First-principles data

SiC (P6₃mc, no. 186), substitutional Pb on the Si site at the (3,1) single Shockley stacking fault on the (0001) plane, polytype 4H, Zhdanov indices listed towards the silicon face, defect charge 0, with respect to its h site in the unfaulted crystal by HSE06 on r²SCAN geometries (VASP) (remark: not checked against measurements) => site energy (0.9 Å from the fault's middle towards the anion face, in cubic stacking) 0.050 eV, site energy (1.6 Å from the fault's middle towards the cation face, in hexagonal stacking) 0.001 eV
Ru (Fm3̄m, no. 225), Pd_Ru at the (111) intrinsic stacking fault, bulk site taken as the zero of energy by PBEsol on rescaled r²SCAN geometries (VASP) (remark: not checked against measurements) => site energy (1.1 Å from the fault's middle, in hexagonal stacking) 0.419 eV, site energy (3.2 Å from the fault's middle, in cubic stacking) 0.089 eV, site energy (5.4 Å from the fault's middle, in cubic stacking) -0.048 eV
Si (Fd3̄m, no. 227), silver interstitial at an intrinsic-type stacking fault with (111) fault plane, q = +1, with respect to the lowest-energy site in the bulk by r²SCAN (VASP) (remark: not checked against measurements) => site energy (1.6 Å from the fault's middle, beside 6 Si) -0.245 eV, site energy (4.4 Å from the fault's middle, beside 4 Si) -0.014 eV, site energy (5.1 Å from the fault's middle, beside 4 Si) -0.015 eV, site energy (11.4 Å from the fault's middle, beside 4 Si) 0.001 eV
GaAs (F-43m), interstitial Li at the coherent twin boundary on (111), a rotation twin, charge +1, relative to its lowest site in the bulk on the polar fault's lower-energy side by HSE06 on r²SCAN geometries (VASP) (remark: not checked against measurements; uncertain by about 0.005 eV from the potential step across the fault) => site energy (0.0 Å from the fault's middle, beside 3 As and 3 Ga) -0.007 eV
GaSb (F4̄3m, no. 216), Sn_Ga at the (110) APB, q = +1, with respect to the same defect in the bulk by PBEsol on rescaled r²SCAN geometries (VASP) (remark: not checked against measurements) => site energy (1.0 Å from the fault's middle, beside 1 Ga and 3 Sb) -0.165 eV, site energy (3.3 Å from the fault's middle, beside 4 Sb) 0.015 eV
InP (F4̄3m, no. 216), copper interstitial at an intrinsic-type stacking fault with (111) fault plane, charge q = +1, vs. its ground-state bulk site on the polar fault's lower-energy side by r²SCAN (VASP) (remark: not checked against measurements; uncertain by about 0.005 eV from the potential step across the fault) => site energy (5.0 Å from the fault's middle towards the anion face, beside 3 P) 0.020 eV, site energy (5.3 Å from the fault's middle towards the cation face, beside 3 P) -0.003 eV, site energy (12.4 Å from the fault's middle towards the cation face, beside 4 P) 0.016 eV
Al (Fm-3m), P on Al's site at the coherent twin boundary on (111), relative to its site in the bulk by r²SCAN (VASP) (remark: not checked against measurements; a lower structure may be missing) => site energy (0.0 Å from the fault's middle, in hexagonal stacking) -0.066 eV, site energy (2.3 Å from the fault's middle, in cubic stacking) -0.048 eV, site energy (4.6 Å from the fault's middle, in cubic stacking) -0.026 eV, site energy (6.9 Å from the fault's middle, in cubic stacking) -0.016 eV
ScAl₃ (Pm3̄m, no. 221), Nb substituting for Sc at the (111) coherent twin boundary, mirror twin, relative to the corresponding bulk site by PBEsol on rescaled r²SCAN geometries (VASP) (remark: not checked against measurements; the reference site may not be converged) => site energy (0.0 Å from the fault's middle, beside 12 Al) 0.092 eV, site energy (2.3 Å from the fault's middle, beside 12 Al) 0.000 eV
GaP (F-43m), In on Ga's site at the intrinsic stacking fault on (111), charge 0, relative to its site in the bulk by r²SCAN (VASP) (remark: not checked against measurements) => site energy (0.4 Å from the fault's middle towards the cation face, in hexagonal stacking) -0.043 eV, site energy (2.8 Å from the fault's middle towards the anion face, in hexagonal stacking) -0.027 eV, site energy (3.6 Å from the fault's middle towards the cation face, in cubic stacking) -0.014 eV, site energy (5.9 Å from the fault's middle towards the anion face, in cubic stacking) 0.001 eV, site energy (9.9 Å from the fault's middle towards the cation face, in cubic stacking) 0.000 eV
BAs (F4̄3m, no. 216), Te substituting for As at the (111) coherent twin boundary, rotation-type twin, net charge +1, vs. the equivalent bulk site on whichever side of the polar fault is lower in energy by r²SCAN (VASP) (remark: not checked against measurements; uncertain by about 0.005 eV from the potential step across the fault) => site energy (1.1 Å from the fault's middle towards the cation face, in hexagonal stacking) -0.034 eV, site energy (1.7 Å from the fault's middle towards the anion face, in cubic stacking) -0.023 eV, site energy (3.8 Å from the fault's middle towards the cation face, in cubic stacking) 0.025 eV, site energy (4.5 Å from the fault's middle towards the anion face, in cubic stacking) -0.004 eV, site energy (6.6 Å from the fault's middle towards the cation face, in cubic stacking) 0.027 eV
InAs (F4̄3m, no. 216), As vacancy at the (111) intrinsic stacking fault, charge state +1, relative to its bulk site on the lower-energy side of the polar fault by r²SCAN (VASP) (remark: not checked against measurements; uncertain by about 0.005 eV from the potential step across the fault) => site energy (0.4 Å from the fault's middle towards the anion face, in hexagonal stacking) -0.020 eV, site energy (3.1 Å from the fault's middle towards the cation face, in hexagonal stacking) -0.023 eV, site energy (4.0 Å from the fault's middle towards the anion face, in cubic stacking) 0.021 eV, site energy (11.1 Å from the fault's middle towards the anion face, in cubic stacking) 0.029 eV
BP (F4̄3m, no. 216), Sb substituting for P at the (111) coherent twin boundary, rotation twin, q = 0, ΔE = E(defect at twin) − E(defect in bulk) by PBEsol on rescaled r²SCAN geometries (VASP) (remark: not checked against measurements) => site energy (1.0 Å from the fault's middle towards the cation face, in hexagonal stacking) -0.121 eV, site energy (1.6 Å from the fault's middle towards the anion face, in cubic stacking) -0.029 eV
Ge (Fd3̄m, no. 227), Sn_Ge at the (111) intrinsic stacking fault, q = 0, with respect to the same defect in the bulk by r²SCAN (VASP) (remark: not checked against measurements) => site energy (0.4 Å from the fault's middle, in hexagonal stacking) -0.047 eV, site energy (2.9 Å from the fault's middle, in hexagonal stacking) -0.032 eV, site energy (3.7 Å from the fault's middle, in cubic stacking) -0.012 eV, site energy (10.3 Å from the fault's middle, in cubic stacking) -0.001 eV
Ag (Fm3̄m, no. 225), Sn_Ag at the (111) intrinsic stacking fault, bulk site taken as the zero of energy by RPBE on rescaled r²SCAN geometries (VASP) (remark: not checked against measurements) => site energy (1.2 Å from the fault's middle, in hexagonal stacking) -0.022 eV, site energy (3.6 Å from the fault's middle, in cubic stacking) -0.003 eV
Au (Fm3̄m, no. 225), Sc_Au at the (111) intrinsic stacking fault, bulk site taken as the zero of energy by PBEsol on rescaled r²SCAN geometries (VASP) (remark: not checked against measurements) => site energy (1.2 Å from the fault's middle, in hexagonal stacking) 0.015 eV, site energy (3.6 Å from the fault's middle, in cubic stacking) -0.008 eV
Ni (Fm-3m), solute Au on the (111) surface, unreconstructed, with the B step (close-packed, with a triangular microfacet), on the vicinal (332) surface with terraces 11.3 Å wide, one Au per 7.3 Å of step, relative to Au in place of a top-layer Ni atom in the terrace's middle by PBEsol (remark: not checked against measurements) => site energy (in place of a step-edge Ni atom) -0.21 eV, site energy (in place of a top-layer Ni atom at the step's foot) 0.59 eV, site energy (attached to the step as an adatom, with the extra Ni atom at the bulk's energy) 0.07 eV, site energy (as an adatom on the terrace, with the extra Ni atom at the bulk's energy) 0.77 eV
Pt (Fm3̄m, no. 225), copper impurity atom on the (111) facet, unreconstructed vicinal (332) surface, close-packed B-type steps (triangular microfacet), terrace width 12.8 Å, one Cu per 8.3 Å of step length, relative to Cu substituting for a surface Pt atom at the terrace center by RPBE on rescaled PBEsol geometries (remark: not checked against measurements) => site energy (in place of a step-edge Pt atom) -0.15 eV, site energy (in place of a top-layer Pt atom at the step's foot) -0.01 eV, site energy (attached to the step as an adatom, with the extra Pt atom at the bulk's energy) 0.01 eV, site energy (as an adatom on the terrace, with the extra Pt atom at the bulk's energy) 0.44 eV
AlP (F4̄3m, no. 216), Ge_P at the (111) intrinsic stacking fault, charge state -1, relative to its bulk site on the lower-energy side of the polar fault by HSE06 on r²SCAN geometries (VASP) (remark: not checked against measurements; uncertain by about 0.005 eV from the potential step across the fault) => site energy (0.4 Å from the fault's middle towards the anion face, in hexagonal stacking) 0.009 eV, site energy (2.8 Å from the fault's middle towards the cation face, in hexagonal stacking) 0.048 eV, site energy (3.6 Å from the fault's middle towards the anion face, in cubic stacking) -0.011 eV
Cu (Fm3̄m, no. 225), molybdenum impurity atom on the (100) facet, unreconstructed vicinal (9 1̄ 1) surface, steps along [011], terrace width 11.4 Å, one Mo per 7.6 Å of step length, relative to Mo substituting for a surface-layer Cu atom at the terrace center by PBEsol (remark: not checked against measurements) => site energy (in place of a step-edge Cu atom) 0.21 eV, site energy (in place of a top-layer Cu atom at the step's foot) -0.49 eV, site energy (attached to the step as an adatom, with the extra Cu atom at the bulk's energy) 0.76 eV, site energy (as an adatom on the terrace, with the extra Cu atom at the bulk's energy) 1.49 eV